Simulation summary

* Sn2Pb2Te3Se in I4/mmm: PBEsol (remark: doubtful: the cell and its end members may not have kept one structure) enthalpy of mixing ΔH_mix from the P4/mmm end members PbSnTe2 and PbSnSe2 23.17 meV/atom